Computed values

Formula & Space group & Case & Functional & Remark & Result \\
\hline
RbFeS$_{2}$ & C2/m & point defect Br$_{S}$ (2-fold site), 1 in 20 & HSE06 hybrid DFT & doubtful & computed largest gap near E$_{F}$ 1.697 eV; computed occupied-unoccupied gap 1.697 eV \\
In3AlAs4 & P-4m2 & neutral In interstitial, 32-atom cell & HSE06 hybrid DFT & - & computed occupied-unoccupied gap 0.000 eV \\
La$_{4}$Ru$_{4}$SnGeSi$_{2}$ & I4mm & - & r2SCAN meta-GGA & - & N(E) within ~0.4 eV of E$_{F}$ 0.678 states/eV per atom; shear modulus (VRH average) 36.62 GPa; E$_{VRH}$ 93.73 GPa; ΔE$_{mix}$ vs. P4mm La$_{2}$Ru$_{2}$GeSi and P4mm La$_{2}$Ru$_{2}$SnSi 8.460 meV per atom; ν (Hill average) 0.280; longitudinal sound speed in the polycrystalline material 4.031 km/s \\
Cs$_{2}$Ga$_{3}$ & Fmmm & neutral point defect Vac$_{Ga}$ (4-fold site), 30-atom cell & r2SCAN meta-GGA & - & average outward relaxation of the first-neighbor shell around the defect -0.139 Å; largest displacement of a host atom 0.286 Å \\
ZnHgSe$_{2}$ & Cm & - & r2SCAN meta-GGA & - & average nearest-neighbor distance around Zn (CN = 4) 2.481 Å; average nearest-neighbor distance around Hg (CN = 4) 2.656 Å \\
PtCu$_{3}$ & Pm$\bar{3}$m & - & rVV10 & - & N(E) within ~0.4 eV of E$_{F}$ 0.452 states/eV per atom \\
BaPt$_{4}$In$_{6}$ & P$\bar{6}$m2 & neutral point defect Vac$_{In}$ (12-fold site), 33-atom cell & HSE06 hybrid DFT & - & N(E) within ~0.4 eV of E$_{F}$ 0.336 states/eV per atom \\
MgLa$_{2}$CoC & P4/mmm & point defect P$_{C}$, 1 in 6 & r2SCAN meta-GGA & - & unit cell dimension a 5.525 Å; c-axis lattice parameter 3.734 Å; average of the 2 shortest interatomic distances from the doping site 2.162 Å; volume change per atom 3.963 % \\
PtPd$_{5}$ & C2/m & (0 1 0) facet, 12.4 Å film & TM & doubtful: it includes the strain energy of another functional's geometry & surface formation energy 2.20 J m⁻² \\
PdAuAg$_{4}$ & C2/m & (1 0 0) facet, 8.5 Å film & DFT (PBEsol) & - & vacuum work function 4.27 eV \\
K$_{4}$H$_{3}$F & Pm$\bar{3}$m & point defect Cl$_{F}$, 1 in 4 & HSE06 hybrid DFT & - & computed largest gap near E$_{F}$ 4.537 eV; computed occupied-unoccupied gap 4.537 eV \\
Ag$_{2}$Cu$_{7}$Al$_{3}$ & Imm2 & neutral point defect Ag$_{Al}$ (next to 2 Ag and 10 Cu), 36-atom cell & HSE06 hybrid DFT & - & N(E) within ~0.4 eV of E$_{F}$ 0.237 states/eV per atom \\